Crystal, Space group, Functional, Result
EuMg(CO3)2, "R-3, No. 148", r2SCAN shifted to the HSE06 gap, refractive index at 589 nm (across c) 1.76; refractive index at 589 nm (along c) 1.61
defect stannite zinc selenogallate, -, r2SCAN shifted to the HSE06 gap, refractive index at 589 nm (across c) 2.87; refractive index at 589 nm (along c) 2.83
Tl3Ca2SbO6, "C2/m, No. 12", r2SCAN shifted to the HSE06 gap, refractive index at 589 nm (nearly perpendicular to the ab plane) 2.65; refractive index at 589 nm (at 7° from a) 2.79; refractive index at 589 nm (along b) 2.82
CsAsCl6, C2/c, r2SCAN+rVV10 shifted to the HSE06 gap, refractive index at 589 nm (at 25° from c) 1.96; refractive index at 589 nm (along b) 1.96; refractive index at 589 nm (at 38° from a) 1.98